Crystal  System  Functional  Remark  Result
an N vacancy near the interface of Si2N2O on Si(001)  4.6 Å into the amorphous Si2N2O from interface 2, at a site bonded to 3 Si  HISS  one site in one model; a metastable level in HSE06; the same calculation in HSE06 missed its lab check  (0/-1) charge transition level above the Si VBM 1.15 eV
bare Mo(110)  tricarbonyl(cycloheptatriene)molybdenum adsorbed on a full inhibitor layer of 3-hexyne (bound by hexyne → C6H9* + ½ H2; 3.3 per nm²), less one molecule per cell,, 1.54 nm² cell, gas at 10 Pa  transition-state theory on r²SCAN+rVV10  not checked against measurements; with estimated vibrations  log10(equilibrium coverage) of the molecularly adsorbed species at 250 °C, as a fraction of sites and with reactions neglected -9.8